Calculated properties

formula  case  theory  remark  ΔE_ads of the pre-reaction complex (negative when bound) [eV]  E(separated products) − E(separated reactants) [eV]
α-cristobalite SiO₂(101) surface with 4.9 single silanol groups/nm²  reaction O-SiH2(NHtBu)* + NH3 → O-SiH(NH2)(NHtBu)* + H2 (co-reactant's ligand exchange; following O-H* + SiH2(NHtBu)2 → O-SiH2(NHtBu)* + tBuNH2; the grafted Si is bonded to one O of the surface), simulation box cross-sectional area: 1.63 nm2  r²SCAN+rVV10  not checked against measurements  -0.68  -0.79